Simulation summary

Crystal  Symmetry  System  Method  Mean distance from N to 3 C neighbours (for the defect's N) [Å]  Mean distance from O to 3 C neighbours (for the defect's O) [Å]
C  Fd-3m  N on C's site next to O on C's site, charge +1, C3v symmetry  HSE06 at r2SCAN's lattice  1.455  1.505